Within PBEsol on r2SCAN geometries, an added Ta atom in a-Ru46W28N26 (relaxation started from the biggest holes in the network, averaged over sites) (remark: not checked against measurements; a learned potential made the glass; the glass settled further at some sites) is found to have a dissolution energy relative to bulk Ta of -0.89 eV.
Fluorine trapped by the carbon vacancy in titanium carbide (Fm-3m) (F coordinated by 6 Ti, vacancy formation energy included, F referenced to F2 gas and removed C to elemental C) was studied in r2SCAN (remark: not checked against measurements), where its heat of solution without zero-point correction equals -3.79 eV and its E_sol (with ZPE) equals -3.77 eV.
Within r2SCAN, an added Ag atom in a-Ru50Ti50 (relaxation started from the biggest holes in the network, averaged over sites) (remark: not checked against measurements; a learned potential made the glass; the glass settled further at some sites) is found to have a dissolution energy relative to bulk Ag of 1.34 eV.
Within PBEsol on r2SCAN geometries, an Au dopant on a Mo site (Au_Mo) in molybdenum phosphide (P-6m2) (chemical potentials bounded by the elemental phases or spontaneous vacancy formation, competing compounds not considered) (remark: not checked against measurements) is found to have a heat of solution of bulk gold at the Mo-rich limit of 3.59 eV and a heat of solution of bulk gold at the P-rich limit of 2.07 eV.
Within optB86b-vdW on r2SCAN geometries, a Rh dopant on a Si site (Rh_Si) in dinickel silicide (Pnma) (chemical potentials bounded by the elemental phases or spontaneous vacancy formation, competing compounds not considered) (remark: not checked against measurements) is found to have a heat of solution of bulk rhodium at the Ni-rich limit of 0.56 eV and a heat of solution of bulk rhodium at the Si-rich limit of 2.17 eV.
Chlorine trapped by the oxygen vacancy in ruthenium(IV) oxide (P42/mnm) (3 Ru and 5 O around Cl, counting O vacancy formation relative to pure O, Cl supplied by HCl with loss of H2) was studied in RPBE on rescaled r2SCAN geometries (remark: not checked against measurements; run without spin, though r2SCAN would give the crystal moments), where its heat of solution without zero-point correction equals 3.56 eV and its zero-point-corrected dissolution energy (zero-point term from r²SCAN) equals 3.58 eV.
A Si dopant on a Sc site (Si_Sc) in ScAl (Pm-3m) was studied in r2SCAN (remark: not checked against measurements; may not be converged with the cell's size), where its heat of solution of silicon (references: bulk Si and bulk Sc) equals 1.62 eV.
Within r2SCAN, a Mo dopant on a Ta site (Mo_Ta) in Ta4N5 (I4/m) (remark: not checked against measurements) is found to have a heat of solution of molybdenum (references: bulk Mo and bulk Ta) of 1.71 eV.
Within PBEsol on r2SCAN geometries, an In dopant on a B site (In_B) in titanium diboride (P6/mmm) (remark: not checked against measurements; may not be converged with the cell's size) is found to have a heat of solution of indium (references: bulk In and bulk B) of 8.58 eV.
O trapped at a vacancy of Ru in RuTi (Pm-3m) (O next to 1 Ru and 4 Ti, including the vacancy's formation, O taken from H2O with release of H2, removed Ru referred to the pure element) was studied in PBEsol on rescaled r2SCAN geometries (remark: not checked against measurements), where its heat of solution without zero-point correction equals 1.27 eV and its zero-point-corrected dissolution energy (zero-point term from r²SCAN) equals 1.06 eV.
an extra Rh atom in amorphous Sc2O3 (charge +1, Fermi level at mid-gap, mean over cells' lowest sites) was studied in DD-PBE0 on r2SCAN geometries (remark: not checked against measurements; a learned potential made the glass; the glass settled further in some cells), where its solution energy (atomic Rh reference) equals -2.85 eV.
Boron trapped by the niobium vacancy in Nb4N3 (I4/mmm) (B–vacancy complex on the most favourable inequivalent Nb site, 5-fold Nb coordination, with vacancy formation, B drawn from B2H6 giving off H2, Nb reservoir the pure element) was studied in RPBE on rescaled r2SCAN geometries (remark: not checked against measurements; a site further from the vacancy may bind it more), where its heat of solution without zero-point correction equals 0.69 eV and its zero-point-corrected dissolution energy (zero-point term from r²SCAN) equals 0.37 eV.
an added Li atom in a-GeS2 (charge +1, Fermi level at the gap centre, ⟨lowest-energy site⟩ averaged over the simulation cells) was studied in r2SCAN (remark: not checked against measurements; a learned potential made the glass; the guest binds to a flaw of the glass in some cells; the glass settled further in some cells), where its dissolution energy relative to bulk Li equals -1.76 eV and its solution energy (atomic Li reference) equals -3.33 eV.
an extra Pt atom in organosilicate glass (SiCOH), CH2 bridge fraction 25% (charge +2, Fermi level at the gap centre, ⟨lowest-energy site⟩ averaged over the simulation cells) was studied in HSE06 on r2SCAN geometries (remark: not checked against measurements; the glass is a bond-switching model), where its solution energy (atomic Pt reference) equals 1.43 eV.
Within PBEsol on r2SCAN geometries, a Ge dopant on a Ta site (Ge_Ta) in tantalum nitride (P-62m) (energetically preferred site among the inequivalent ones) (remark: not checked against measurements; may not be converged with the cell's size) is found to have a heat of solution of germanium (references: bulk Ge and bulk Ta) of 3.36 eV.
Br trapped at a vacancy of Ir in IrAl (Pm-3m) (Br next to 8 Al and 5 Ir, including the vacancy's formation, Br taken from Br2 gas, removed Ir referred to the pure element) was studied in PBEsol on rescaled r2SCAN geometries (remark: not checked against measurements; the real crystal is probably full of vacancies, unlike this ideal one), where its heat of solution without zero-point correction equals 5.37 eV and its zero-point-corrected dissolution energy (zero-point term from r²SCAN) equals 5.38 eV.
Interstitial Re in Ti3SiC2 (P63/mmc) was studied in optB86b-vdW on r2SCAN geometries (remark: not checked against measurements), where its dissolution energy of Re, referenced to bulk Re equals 1.93 eV.
One Ne atom in glassy InGaZnO4 (at the minimum-energy site of one simulation cell, centre 2.39 Å from the closest atom of the guest-free glass, closest contact Ne···Zn = 2.47 Å) was studied in PBE0-D3(BJ) on r2SCAN+rVV10 geometries (remark: not checked against measurements; a learned potential made the glass), where its solution energy (relative to the free gas, negative if bound) equals 0.48 eV.
Within PBEsol on r2SCAN geometries, a Na dopant on an Al site (Na_Al) in OsAl (Pm-3m) (remark: not checked against measurements) is found to have a heat of solution of sodium (references: bulk Na and bulk Al) of 4.82 eV.
Be on Ta's site in TaSi2 (P6222) was studied in r2SCAN (remark: not checked against measurements), where its heat of solution of beryllium (references: bulk Be and bulk Ta) equals 3.67 eV.
Within r2SCAN, an Os dopant on a C site (Os_C) in vanadium aluminum carbide (P63/mmc) (remark: not checked against measurements) is found to have a heat of solution of osmium (references: bulk Os, diamond-phase carbon) of 6.36 eV.
Within r2SCAN, an extra Ti atom in amorphous Si3N4 (charge +2, Fermi level at mid-gap, mean over cells' lowest sites) (remark: not checked against measurements; a learned potential made the glass; the guest binds to a flaw of the glass in some cells; charge or spin leaves the guest in some cells) is found to have a dissolution energy relative to bulk Ti of 0.25 eV and a solution energy (atomic Ti reference) of -4.40 eV.
Ta on Ti's site in TiSi2 (Cmcm) (rich limits set by the pure elements or spontaneous vacancies, ignoring other compounds) was studied in PBEsol on r2SCAN geometries (remark: not checked against measurements), where its heat of solution of bulk tantalum at the Ti-rich limit equals 0.75 eV and its heat of solution of bulk tantalum at the Si-rich limit equals -1.27 eV.
The Sn interstitial (Sn_i) in titanium monosilicide (Pnma) was studied in PBEsol on r2SCAN geometries (remark: not checked against measurements; it pushes an atom of Si off its site), where its dissolution energy of Sn, referenced to bulk Sn equals 5.53 eV.
C trapped at a vacancy of Zr in ZrSi2 (Cmcm) (C next to 3 Si and 1 Zr, including the vacancy's formation, C taken from diamond, removed Zr referred to the pure element) was studied in PBEsol on rescaled r2SCAN geometries (remark: not checked against measurements), where its heat of solution without zero-point correction equals 5.37 eV.
Within RPBE on r2SCAN geometries, the Re interstitial (Re_i) in Ta4N3 (I4/mmm) (vacancy-ordered rock-salt structure) (remark: not checked against measurements) is found to have a dissolution energy of Re, referenced to bulk Re of 7.87 eV.
O trapped at a vacancy of Ti in TiTaN2 (I41/amd) (O next to 1 Ti and 2 Ta and 3 N, including the vacancy's formation, O taken from H2O with release of H2, removed Ti referred to the pure element) was studied in r2SCAN+rVV10 on rescaled r2SCAN geometries (remark: not checked against measurements; the real crystal is probably full of vacancies, unlike this ideal one), where its heat of solution without zero-point correction equals 3.50 eV and its zero-point-corrected dissolution energy (zero-point term from r²SCAN) equals 3.31 eV.
Within optB86b-vdW on r2SCAN geometries, a Nb dopant on a Ti site (Nb_Ti) in pentatitanium trisilicide (P63/mcm) (lowest of the nonequivalent sites, elemental-reference or zero-vacancy-energy bounds for the rich limits, equilibrium with other compounds disregarded) (remark: not checked against measurements) is found to have a heat of solution of bulk niobium at the Ti-rich limit of 0.26 eV and a heat of solution of bulk niobium at the Si-rich limit of -0.98 eV.
Y on Ta's site in Ta5N6 (P63/mcm) (the lowest of the inequivalent sites) was studied in optB86b-vdW on r2SCAN geometries (remark: not checked against measurements), where its heat of solution of yttrium (references: bulk Y and bulk Ta) equals -1.26 eV.
Within optB86b-vdW on r2SCAN geometries, W on Al's site in RhAl (Pm-3m) (rich limits set by the pure elements or spontaneous vacancies, ignoring other compounds) (remark: not checked against measurements) is found to have a heat of solution of bulk tungsten at the Rh-rich limit of 1.70 eV and a heat of solution of bulk tungsten at the Al-rich limit of 3.43 eV.
A Na dopant on a Ni site (Na_Ni) in trinickel silicide (Pm-3m) was studied in RPBE on r2SCAN geometries (remark: not checked against measurements), where its heat of solution of sodium (references: bulk Na and bulk Ni) equals 2.96 eV.
Within PBE0-D3(BJ) on r2SCAN+rVV10 geometries, one CO molecule in glassy As2Se3 (at the minimum-energy site of one simulation cell, centre 3.26 Å from the closest atom of the guest-free glass, closest contact O···Se = 3.35 Å) (remark: not checked against measurements; a learned potential made the glass) is found to have a solution energy (relative to the free gas, negative if bound) of -0.27 eV.